Computed values

- slab model of the monoclinic HfO2 (010) surface (P21/c, free-standing, 6 cation layers), with 2 HF taken up on each face per 26 Å² cell: one-shot HSE06 on r2SCAN+rVV10 orbitals and geometries (remark: not checked against measurements; sensitive to the arrangement of H; the k-mesh can miss a band edge) ionisation energy (mean of both faces) 8.38 eV, electron affinity (mean of both faces) 2.43 eV, computed band gap (counting any surface states) 6.0 eV
- slab model of the monoclinic Hf0.5Zr0.5O2 (100) surface (P21/c, free-standing, 6 cation layers), Hf and Zr in alternate planes, bare: one-shot HSE06 on r2SCAN+rVV10 orbitals and geometries (remark: not checked against measurements; the k-mesh can miss a band edge) ionisation energy (mean of both faces) 8.27 eV, electron affinity (mean of both faces) 3.10 eV, computed band gap (counting any surface states) 5.2 eV
- slab model of the tetragonal ZrO2 (112) surface (P42/nmc, free-standing, 8 cation layers), indexed on a 3.6 × 3.6 × 5.2 Å cell, with 3 HF taken up on each face per 37 Å² cell: r2SCAN+rVV10 (remark: the same calculation in HSE06 missed its lab check; it may have no barrier to the lower form; sensitive to the arrangement of H; only metastable; the k-mesh can miss a band edge) ionisation energy (from the bulk band edge, mean of both faces) 7.99 eV